Within HSE06 hybrid DFT, a neutral H interstitial defect (Hᵢ) in Ti-In compound Ti₅In₂ (C2/m) (calculated in a cell of 28 atoms) is found to have a density of states within about 0.4 eV of the Fermi level of 0.629 states/eV per atom.
The (0001) surface of MgNi6Ga8 (R-3) (9.6 Å film) was studied in r2SCAN+rVV10, where its surface energy equals 1.78 J/m².
Within DFT-LDA, a (001) surface slab of Pt-Ni compound Pt₅Ni₄ (approx. thickness: 8 Å, orientation: {210} (parent cubic basis), substitution: Ir for outermost Ni) is found to have a density of states within about 0.2 eV of the Fermi level of 1.681 states/eV per atom, a spin polarisation near the Fermi level of -15.45 % and a largest spin moment on one atom of 0.571 μB.
Within HSE06 hybrid DFT, a sheet of SnInS2Br (P21/m) (1 layer) is found to have an ionization potential of 6.68 eV.
Mg2TiSiN4 (Pmn21) was studied in MN15-L, where its mean electron mass equals 1.01 electron masses.
Within PBEsol+SOC, the (110) facet of Tm-Au-Sn compound TmAuSn (F4̄3m) (4.7 Å thick layer) is found to have a work function of 3.49 eV.
Within DFT (PBEsol), Sn-site Mo (Mo_Sn) in pyrite-type SnO₂ (6.25% Mo-doped) (remark: doubtful: the moment doesn't fit the electron count, so bands are partly filled on this k-mesh) is found to have a net spin moment of the cell of 1.037 μB and a largest spin moment on one atom of 0.652 μB.
A neutral Ni vacancy (V_Ni) (site 1 of 4) in nickel germanide (Ni₇Ge₄) (P6̄m2) (calculated in a cell of 33 atoms) was studied in r2SCAN meta-GGA, where its mean outward shift of the defect site's first shell of neighbours equals -0.068 Å and its largest shift of a host atom equals 0.194 Å.
Ca-site Cu (Cu_Ca) in calcium tin oxide (Ca₂SnO₄) (Pbam) (1-in-8 replacement) was studied in r2SCAN meta-GGA, where its net spin moment of the cell equals 1 μB and its largest spin moment on one atom equals 0.661 μB.
N-site C (C_N) (next to 1 Al) in Ga₂AlNAs₂ (P3m1) (25% C-doped) was studied in r2SCAN meta-GGA, where its lattice constant a equals 3.732 Å, its lattice constant c equals 18.69 Å, its mean distance from the doped site to its nearest neighbour equals 1.942 Å and its change in volume per atom equals 0.036 %.
ordered Mg₀.₅Hg₀.₅GaAlS₃Se (P1) was studied in PET-OMat-S (machine-learned potential), where its transverse speed of sound in a polycrystal equals 2.369 km/s and its elastic Debye temperature equals 271.7 K.
Within HISS, a neutral Se vacancy in a sheet of HfSeHBr (36-atom cell) (remark: doubtful) is found to have an ionization potential of 5.67 eV.
Within r2SCAN meta-GGA, ordered Cd₀.₂₅Zn₀.₇₅Se₀.₅Te₀.₅(112̄0) surface (R3m) (4.2 Å thick layer) is found to have an electron affinity of 3.16 eV.
Within r2SCAN meta-GGA, As-site S (S_As) (site 4 of 4) in In₂GaPAs₂ (Pm) (1-in-8 replacement) is found to have a lattice constant a of 7.226 Å, a lattice constant b of 4.170 Å, a lattice constant c of 10.25 Å, a mean distance from the doped site to its 4 nearest neighbours of 2.636 Å and a change in volume per atom of 0.377 %.
A neutral Si vacancy (V_Si) (next to 2 Hf, 6 Ni and 1 Ti) in hafnium titanium nickel silicide (Hf₂TiNi₄Si₄) (Immm) (33-atom supercell, elemental reference states) was studied in OFR2 (remark: doubtful: it includes the strain energy of another functional's geometry), where its defect formation energy equals 3.63 eV.
ordered Zn₀.₅Cd₀.₅SnO₃ (R32) was studied in MACE-MPA-0 (machine-learned potential), where its bulk modulus equals 159 GPa.
In-site Ge (Ge_In) in Ag-In compound Ag₃In (C2/m) (1-in-8 replacement) was studied in r2SCAN meta-GGA, where its lattice constant a equals 5.884 Å, its lattice constant b equals 5.881 Å, its lattice constant c equals 8.917 Å, its mean distance from the doped site to its 12 nearest neighbours equals 2.929 Å and its change in volume per atom equals -0.582 %.
SrAsH (P2₁/m) was studied in PET-OMat-S (machine-learned potential), where its bulk modulus equals 33 GPa.
Se-site P (P_Se) (site 3 of 7) in ordered ZrPtS₀.₅Se₃.₅ (P3m1) (1-in-21 replacement) was studied in r2SCAN+D3(BJ), where its lattice constant a equals 3.727 Å, its lattice constant c equals 22.21 Å, its mean distance from the doped site to its 3 nearest neighbours equals 2.533 Å and its change in volume per atom equals -1.950 %.
CaH₄O₂Br₂ (C2/m) was studied in MN15-L, where its onset of strong absorption (10 per μm) equals 5.309 eV, its reflectance at 589 nm equals 5.972 %, its refractive index at 589 nm equals 1.647, its extinction coefficient at 589 nm equals 0.000, its refractive index at 193 nm equals 2.123 and its extinction coefficient at 193 nm equals 0.328.
Within LAK, a neutral Ni vacancy (V_Ni) (site 8 of 8) in γ-Ni₃₁Si₁₂ (calculated in a cell of 43 atoms) is found to have a density of states within about 0.4 eV of the Fermi level of 0.673 states/eV per atom.
A (001) surface slab of Fe-Co compound Fe₄Co₃ (approx. thickness: 10 Å, orientation: {100} (parent cubic basis), substitution: Ru for outermost Fe) was studied in DFT (PBEsol) (remark: doubtful), where its density of states within about 0.2 eV of the Fermi level equals 1.412 states/eV per atom.
Si-site Sb (Sb_Si) in A15 Cr₃Si (1-in-8 replacement) was studied in SCAN (remark: doubtful: it includes the strain energy of another functional's geometry), where its substitution energy equals 2.43 eV.
Within AM05, I-site Te (Te_I) in H₆AlO₄I (C2/c) (1-in-4 replacement) is found to have a calculated widest gap near the Fermi level of 3.075 eV and a calculated gap between filled and empty levels of 0.266 eV.